Computed values

formula & case & method & remark & peak total electron-impact ionization cross section [Å²] & electron energy at the peak of the ionization cross section [eV] \\
\hline
gaseous CoCl2(OH2) & name: aquadichlorocobalt & binary-encounter-Bethe (BEB) theory on G0W0 levels//ωB97X-D3(BJ) & not checked against measurements & 12.4 & 83 \\
gaseous MnO3Cl & name: chlorotrioxomanganese & binary-encounter-Bethe (BEB) theory on G0W0 levels//ωB97X-D3(BJ) & not checked against measurements & 10.6 & 93 \\